Computed values

Compound, Space group, Case, Method, Result
Hf2ZrNiPt2Al3, Amm2, -, r²SCAN, ratio of absorption cross-section to particle volume for a small sphere suspended in water at wavelengths of 400 to 700 nm 13 μm²/μm³; ratio of absorption cross-section to particle volume for a small sphere suspended in water at wavelengths of 700 to 1350 nm 3.9 μm²/μm³
N3 Sr2 Ta1, #15, -, r²SCAN, CB effective mass m_e* at 8° from the a* direction 0.98 mₑ; effective mass of electrons along the crystallographic b axis 2.4 mₑ; effective electron mass at 8° to the c direction 3.0 mₑ
Al3 Au2 Hf2 Ir1 Zr1, #38, -, r²SCAN, shear elastic modulus 76.7 GPa; Young's modulus of elasticity 198 GPa; Poisson's ratio σ 0.29; mass density 11.5 g/cm^3; bulk modulus (K) 159 GPa; universal anisotropy index (5G_V/G_R + K_V/K_R − 6) 0.35
Cr3Se2S2, C2/m, -, r²SCAN, average Bader charge of Cr 1.28 e; average Bader charge of Se -0.93 e; average Bader charge of S -0.99 e
Ag1 Eu1 O4 Ti1, #57, -, r²SCAN, closest Ti–O contact distance 1.77 Å; closest Eu–O contact distance 2.27 Å; closest Ag–O contact distance 2.30 Å
Gd1 O4 Pa1, #166, -, r2SCAN shifted to the HSE06 gap, ordinary refractive index at 589 nm 2.17; refractive index n_c at 589 nm 2.23
Hf2 In1 Pt2, #127, -, r²SCAN, indium 5p occupation number per atom 2.4; centre of gravity of the occupied In 5p states with respect to the Fermi energy -3.28 eV
O1 Sb2 Se2, #12, -, r2SCAN+rVV10, bulk modulus B_0 30 GPa
Mg1 P1 Rh1, #189, -, r²SCAN, bulk modulus B_0 150 GPa
In1 La3 Se6, #36, -, r2SCAN+rVV10, electron effective mass m_e* along the c direction 0.51 mₑ; effective mass of electrons along the crystallographic b axis 1.3 mₑ; electron effective mass along the a axis 2.8 mₑ
Ni9SbAs2, P4/mmm, 121Sb Mössbauer spectrum, r²SCAN, isomer shift (IS) at the Sb site relative to InSb 2.96 mm/s; Sb quadrupole coupling constant -0.72 mm/s; V_zz at the Sb nucleus 1.65 ×10²¹ V/m²; η_Q(Sb) 0.00
As1 Cd2 I3 Zn1, #6, -, r2SCAN+rVV10, average Bader charge of Cd 0.66 e; average Bader charge of Zn 0.73 e; average Bader charge of As -0.72 e; average Bader charge of I -0.45 e